cubic Y2O3 (Ia-3), Zn migration by the vacancy mechanism, path: the lowest for long-range travel, on Y's site, paired with a vacancy of Y, charge -4; PBEsol (remark: the pair may not be bound; a rival form or path lies close; not checked against measurements); migration volume (positive if pressure raises the barrier): -7.3 Å³; slope of the migration barrier with tensile biaxial strain in the (001) plane (minimum over orientations): -27 meV/%; slope of the migration barrier with tensile biaxial strain in the (001) plane (maximum over orientations): 223 meV/%; slope of the migration barrier with tensile strain under uniaxial stress along [110] (minimum over orientations): -54 meV/%; slope of the migration barrier with tensile strain under uniaxial stress along [110] (maximum over orientations): 122 meV/%